Calculated properties

Task: estimate the harmonic transition-state theory on optB88-vdW//rev-vdW-DF2 result for the HCOOH* + F* → HCOO* + HF* step on the (0001) surface of Ru (remark: the same calculation in rev-vdW-DF2 missed its lab check on barriers).
Answer: lg(k_rev/s⁻¹) at 300 °C, site-normalised, unit coverages 9.8

Q: What does scalar-relativistic r²SCAN give for the Zn + W system (two neutral atoms in free space) (screened-to-unscreened ratio of the internuclear potential, for the lowest state found) (remark: not checked against measurements)?
A: The Coulomb screening function at an internuclear distance of 0.8 Å is 0.0109 and the Coulomb screening function at an internuclear distance of 0.9 Å is 0.00734.

Task: estimate the r²SCAN+rVV10 result for NbCl5 adsorbed on bare Si(100), with buckled dimers (p(2×2)) (coverage 0.85 per nm², intact) (remark: the gap nearly closes, so it's sensitive to the cell and method; at best metastable, as a reacted form is lower in r2SCAN+rVV10).
Answer: shortest bond length between an Cl atom of the adsorbate and an Si atom of the surface 2.15 Å and largest adsorption-induced change in Nb-Cl bond length 0.342 Å

Q: What does r²SCAN+rVV10 give for tetragonal P42/nmc Hf₀.₅Zr₀.₅O₂ with Ga substituting 3.12% of the cation sites and F substituting 1.56% of the anion sites (unstressed, disorder represented by a single Zr₁₆Hf₁₅GaO₆₃F quasirandom cell) (remark: this method missed its lab check)?
A: The energy above the polar orthorhombic phase (Pca2_1) is 38.9 meV per formula unit.

Task: estimate the PBE0-D3(BJ)//ωB97X-D3(BJ) result for the dissociation of gaseous Zn(OAc)₂ into Zn(OAc) and OAc (remark: not checked against measurements).
Answer: BDE at 0 K 4.22 eV

Q: What does B3LYP-D4/C-PCM with no outer waters give for [SnF₂(OH)₄]2− in water (octahedral, spin multiplicity 1)?
A: The tin–fluorine bond length is 2.060 Å, the shortest tin–hydroxide bond length is 2.064 Å and the longest Sn–OH bond is 2.079 Å.

Q: What does r2SCAN give for a Zn atom (bonded to 4 O; 3.13 Å from the defect) at an O vacancy (charge +2; the missing O was bonded to 2 In and 1 Ga; nearest metals Ga at 1.7 Å, In at 2.5 Å, In at 2.7 Å, Zn at 3.1 Å and In at 3.4 Å) in amorphous InGaZnO4 of low density (4.75 g/cm³) (remark: not checked against measurements; a learned potential made the glass; without the cell's charged background, about 0.2 eV higher per unit of positive charge; with the core hole its sign may differ)?
A: The initial-state contribution to the Zn 1s binding energy shift from the average over Zn atoms in the defect-free film is -0.09 eV and the defect-induced initial-state shift in the Zn 1s binding energy of the same atom is 0.47 eV.

Q: What does B2GP-PLYP-D3(BJ)//ωB97X-D3(BJ) give for gaseous SrI2 (name: strontium diiodide) (remark: not checked against measurements; probably a little low, as the bonds to iodine come out too short)?
A: The electron affinity (vertical) is 1.08 eV and the VDE of the anion is 1.37 eV.

Task: estimate the binary-encounter-Bethe (BEB) theory on Hartree-Fock orbitals with an ωB97M-V threshold result for gaseous SnCl3(NEtMe) (name: trichloro(ethylmethylamido)tin) (remark: not checked against measurements).
Answer: total electron impact ionisation cross-section at 70 eV 21.8 Å², total electron impact ionisation cross-section at 100 eV 21.2 Å², total electron impact ionisation cross-section at 200 eV 16.6 Å², total electron impact ionisation cross-section at 500 eV 9.61 Å² and total electron impact ionisation cross-section at 1000 eV 5.79 Å²

Q: What does r²SCAN-D4/SMD//B3LYP-D4 give for the aqueous cleavage of the Si-N bond of Si(OH)3-NH2 (a cluster model of silicon nitride) by water (helped by HF) (3 further explicit waters, etchant at 1 mol/L, an alternative to the lowest path found, associative path) (remark: this method missed its lab check; ωB97M-V's Si-N barriers are far below those from measured etch rates)?
A: The Gibbs free energy barrier at 25 °C (largest rise from the reactants or any preceding minimum) is 48.9 kJ mol⁻¹.

Q: What does harmonic transition-state theory on RPBE//rev-vdW-DF2 give for the elementary step *CH₂OH → *HCHO + *H over Sc/Si-terminated ScSi(010) (lattice parameters ordered c < a < b)?
A: The 200 °C forward rate constant, log10(k/s⁻¹) is 6.0, the 300 °C forward rate constant, log10(k/s⁻¹) is 7.1, the 400 °C forward rate constant, log10(k/s⁻¹) is 7.9 and the lg(k_rev/s⁻¹) at 300 °C, site-normalised, unit coverages is -0.2.

Q: What does ωB97M-V/SMD//B3LYP-D4 with no outer waters give for the aqueous conversion of [Ce(H3SiO4)(H2O)7]³⁺ (square antiprismatic, singlet, ligand bound by 1 O, protonated at O ×3) to [Ce(H3SiO4)(H2O)8]³⁺ (tricapped trigonal prismatic, singlet, ligand bound by 1 O, protonated at O ×3) (balanced by liquid water; ligand, in any protonation state: silicate) (remark: not checked against measurements)?
A: The standard-state Gibbs free energy change (25 °C) is 6.5 kJ mol⁻¹.